## Zr(CH3)F3* on Al-terminated D0₂₃ (tI16) ZrAl3(110)
rev-vdW-DF2 results
max. Zr-F bond length (adsorbate): 2.13 Å